DFT results

formula & symmetry & theory & magnetic moment [μB per atom] \\
\hline
Pt$_5$BeSi$_2$ & No. 129 & r²SCAN & 0.00 \\
Ni$_3$PdPt$_2$O$_9$ & No. 158 & r2SCAN+U & 0.00 \\
Au5Si3 & C2 & r²SCAN & 0.00 \\
RaHg2Te3 & Cmcm & r2SCAN+D4 & 0.00 \\
Lu$_2$HfO$_5$ & No. 63 & PBE0 & 0.00 \\
Tl$_3$TaO$_4$ & No. 217 & r²SCAN & 0.00 \\
Li$_2$In$_3$Sn$_3$ & No. 164 & r²SCAN & 0.00 \\
Ir$_4$Ga$_5$Al$_6$ & No. 146 & r²SCAN & 0.00 \\